Calculated properties

[MACE-MPA-0 (machine-learned potential)] Ni₅Fe₂ [C2/m]: G_Hill = 84.29 GPa, VRH Young's modulus = 219.9 GPa, Hill-averaged Poisson ratio = 0.304, aggregate compressional wave velocity V_P = 5.919 km/s, transverse wave speed c_T in a polycrystalline solid = 3.139 km/s, Debye temperature from elastic wave velocities = 466.3 K
[HSE03] ordered Hf₀.₅Zr₀.₅SSe [C2/m]: effective mass of electrons = 0.59 m0
[r2SCAN+D3(BJ)-ATM] SrMgTiPt2 [I-4m2]: density of states within about 0.4 eV of the Fermi energy = 0.823 states/eV per atom
[DFT (r2SCAN)] In₉Y₂Ca [P4/mmm], neutral interstitial O atom, supercell of 24 atoms: density of states within about 0.4 eV of the Fermi energy = 0.392 states/eV per atom